When the reaction O-H* + HfCp(OMe)3 → O-Hf(OMe)3* + CpH (HfCp(OMe)3 = (cyclopentadienyl)trimethoxohafnium) on hydroxylated m-ZrO2(-111) with 4.5 bridging OH/nm² (1.33 nm² supercell, gas pressure 10 Pa) is calculated with transition-state theory on optB88-vdW//r2SCAN+rVV10 (remark: r2SCAN+rVV10 missed its lab check on sticking probabilities; includes a rearrangement of the surface), the Arrhenius Ea of the reaction from the adsorbed state at 250 °C is 0.59 eV and the lg(k/s⁻¹) for the reaction starting from the adsorbed state, 250 °C is 8.6.
When the H2NO + H channel of gas-phase NH2OH dissociation (parent molecule: hydroxylamine) is calculated with r2SCAN-D4//ωB97X-D3(BJ) (remark: not checked against measurements), the 0 K bond dissociation energy is 2.94 eV.
When the reaction TiCpCl3* + SiH3* → TiCpCl2* + SiH3Cl* on Si-terminated C54-TiSi2(111) is calculated with harmonic transition-state theory on RPBE//rev-vdW-DF2 (remark: a pose with a barely broken bond is lower; only an estimate, as no saddle converged), the log10 kb (s⁻¹ per site, unit coverages) at 300 °C is 4.9.
When an In atom (bonded to 6 O; to 5 O without the defect; 3.79 Å from the defect) at an O vacancy holding two H (charge 0; as two H on metals; the missing O was bonded to 3 In; nearest metals In at 1.9 Å, In at 2.1 Å, In at 2.1 Å, In at 3.7 Å and In at 3.7 Å) in In-Ga-O in the amorphous phase (In:Ga at. ratio 3:1) is calculated with LAK on r2SCAN geometries (remark: such values missed their lab check, which had only other elements; a learned potential made the glass), the C_Q (e²qQ/h) of ¹¹⁵In is -361 MHz.
When the gas-phase reaction Sr(MeCp)2 → Sr(MeCp) + MeCp is calculated with CCSD(T)//PBE0-D3(BJ) (remark: not checked against measurements), the bond dissociation enthalpy at 298 K is 366.3 kJ mol⁻¹.
When a Si atom occupying an Al lattice site in α-Al2O3 (space group R-3c, rhombohedral) (in the q = +1 charge state) is calculated with PBEsol, the shortest Si–O distance around Si (×3) is 1.77 Å, the spring constant along the Si–O axis for each of the 3 nearest O atoms is 6.9 eV/Å², the d(Si–O) for the 4th–6th nearest O atoms is 1.88 Å and the bond-stretching force constant k between Si and its 4th through 6th closest O atoms is 1.5 eV/Å².
We ran PBEsol on a single Al adatom on Si(111), with one H on each top Si atom (remark: the same calculation in r2SCAN+rVV10 missed its lab check on barriers; the adatom is only metastable, as it can react with the surface) and found that its hopping barrier along the easiest diffusion direction is 0.134 eV.
When tetragonal P42/nmc HfO2 with Cr substituting 12.5% of the cation sites and charge-compensating vacancies on 3.12% of the O sites (zero stress, one Hf28Cr4O62 special quasirandom structure (SQS)) is calculated with r2SCAN+rVV10 (remark: the tetragonal cell is distorted, and is tetragonal only on average), the effective coordination of Cr atoms is 5.2, the average first-shell bond length of Cr is 1.981 Å, the effective coordination of Hf atoms is 6.5, the average first-shell bond length of Hf is 2.124 Å, the effective coordination of O atoms is 3.3 and the average first-shell bond length of O is 2.109 Å.